DFT results

Crystal; Space group; Theory; Result
MgCdPu2O8; Cmmm; DFT-r2SCAN; "mean onsite force constant of the magnesium atoms 109 N/m; mean onsite force constant of the cadmium atoms 153 N/m; mean onsite force constant of the plutonium atoms 633 N/m; mean onsite force constant of the oxygen atoms 162 N/m"
Y7LuO12; I212121, orthorhombic; DFT-r2SCAN; "mean onsite force constant of the lutetium atoms 252 N/m; mean onsite force constant of the yttrium atoms 249 N/m; mean onsite force constant of the oxygen atoms 166 N/m"
Lu3ScO6; R-3; DFT-r2SCAN; "mean onsite force constant of the lutetium atoms 269 N/m; mean onsite force constant of the scandium atoms 268 N/m; mean onsite force constant of the oxygen atoms 187 N/m"
Mo4UNa4O16; I41/a, tetragonal; r2SCAN+U; "mean onsite force constant of the sodium atoms 47 N/m; mean onsite force constant of the uranium atoms 267 N/m; mean onsite force constant of the molybdenum atoms 940 N/m; mean onsite force constant of the oxygen atoms 250 N/m"
Sc3FeC4; Immm; DFT-r2SCAN; "mean onsite force constant of the scandium atoms 204 N/m; mean onsite force constant of the iron atoms 214 N/m; mean onsite force constant of the carbon atoms 256 N/m"
ZrHfSeS5; Pm, monoclinic; r2SCAN+rVV10; "mean onsite force constant of the hafnium atoms 228 N/m; mean onsite force constant of the zirconium atoms 234 N/m; mean onsite force constant of the selenium atoms 136 N/m; mean onsite force constant of the sulfur atoms 151 N/m"
CsCl-type iron monosilicide; -; DFT-r2SCAN; "mean onsite force constant of the iron atoms 273 N/m; mean onsite force constant of the silicon atoms 209 N/m"
β-lutetium pyrosilicate; -; DFT-r2SCAN; "mean onsite force constant of the lutetium atoms 263 N/m; mean onsite force constant of the silicon atoms 725 N/m; mean onsite force constant of the oxygen atoms 310 N/m"
cubic Sc2O3; Ia-3; DFT-r2SCAN; "mean onsite force constant of the scandium atoms 262 N/m; mean onsite force constant of the oxygen atoms 196 N/m"
Ca3Ga2Ge3O12; Ia-3d; DFT-r2SCAN; "mean onsite force constant of the calcium atoms 148 N/m; mean onsite force constant of the gallium atoms 257 N/m; mean onsite force constant of the germanium atoms 568 N/m; mean onsite force constant of the oxygen atoms 244 N/m"
Sr2N; R-3m; r2SCAN+rVV10; "mean onsite force constant of the strontium atoms 88 N/m; mean onsite force constant of the nitrogen atoms 84 N/m"
GaBi3S6; Cmc21, orthorhombic; r2SCAN+rVV10; "mean onsite force constant of the bismuth atoms 80 N/m; mean onsite force constant of the gallium atoms 176 N/m; mean onsite force constant of the sulfur atoms 99 N/m"
apatite-type strontium chlorovanadate; -; DFT-r2SCAN; "mean onsite force constant of the strontium atoms 103 N/m; mean onsite force constant of the vanadium atoms 836 N/m; mean onsite force constant of the oxygen atoms 232 N/m; mean onsite force constant of the chlorine atoms 49 N/m"
beta-hafnium nitride bromide; R-3m, rhombohedral; r2SCAN+rVV10; "mean onsite force constant of the hafnium atoms 323 N/m; mean onsite force constant of the nitrogen atoms 278 N/m; mean onsite force constant of the bromine atoms 86 N/m"
Ni9Mg2La; R-3m, rhombohedral; DFT-r2SCAN; "mean onsite force constant of the lanthanum atoms 115 N/m; mean onsite force constant of the magnesium atoms 77 N/m; mean onsite force constant of the nickel atoms 129 N/m"
B82-AlZr2; -; DFT-r2SCAN; "mean onsite force constant of the zirconium atoms 125 N/m; mean onsite force constant of the aluminum atoms 114 N/m"